hybrid DFT (HSE06) predicts that Ga substituting for Ge in KGeCl3 [P21/m] (1 in 6) has an energy of substitution of 0.09 eV.
hybrid DFT (HSE06) predicts that germanium substituting for nickel (Ge_Ni) in CuAl2-type NiTa2 (dopant: Ge, 12.5%) has a density of states within about 0.4 eV of the Fermi energy of 0.622 states/eV per atom.